Computed values

We ran PET-OMat-S (machine-learned potential) on GaAs and found that its compression modulus is 59 GPa. In experiments on it, the bulk modulus is 75 GPa (cubic).

We ran SevenNet-l3i5 (machine-learned potential) on GaAlLu2B8 in Amm2 and found that its compression modulus is 191 GPa.